Compound & Space group & Case & Functional & Remark & low-frequency dielectric constant & lab value \\
\hline
anatase TiO2 & I41/amd & +2% biaxial strain in the (001) plane & PBEsol & doubtful & 84.8 & unstrained TiO2 (anatase, I41/amd): static permittivity 30 \\